Computed values

We ran DFT-r2SCAN on an In atom (neighbours O at 2.14, 2.15, 2.18, 2.33 and 2.54 Å; nearest metal Zn at 2.99 Å; 2.01 Å from the defect) with the most spin in its sphere at an O vacancy (charge +1; the missing O was bonded to 2 In and 1 Zn; nearest metals In at 2.0 Å, In at 2.0 Å, Zn at 2.2 Å, Zn at 3.1 Å and Ga at 3.1 Å) in amorphous InGaZnO4 of low density (5.24 g/cm³) (remark: a learned potential made the glass; this form is never the stable one in HSE06) and found that its local s spin magnetization inside the PAW sphere is 0.103 electrons, its p-orbital spin population in the atom's PAW sphere is 0.057 electrons and its l = 2 spin population in the atom's PAW augmentation sphere is 0.007 electrons. We ran TASK on r²SCAN geometries on Si-doped ZnO (P63mc, 2.78% of Zn sites substituted, 1.2×10²¹ cm⁻³) (neutral dopants on a regular lattice, r2SCAN cell of the dopant-free crystal, SOC off) (remark: not checked against measurements) and found that its number of conduction electrons per impurity atom is 2. When I-doped Pd(100) (one substitutional dopant, site 1.9 Å below the surface) is calculated with RPBE on rescaled rev-vdW-DF2 geometries (remark: the same calculation in rev-vdW-DF2 missed its lab check on pure metals), the E_f(I_Pd) vs. HI(g) − 0.5 H2(g) and solid Pd is 0.59 eV and the energy of segregation from the corresponding site 3.9 Å deep to this site (negative if favorable) is -0.14 eV. We ran HSE06+rVV10 on r²SCAN+rVV10 geometries on one Au atom on free-standing monolayer 1H-MoS2 with one Mo vacancy (where it lands, in a periodic sheet of 80 atoms) and found that its top filled electronic level, measured from the vacuum level on the side where the atom sits is -5.91 eV and its E_LUMO − E_vac (atom side) is -4.95 eV.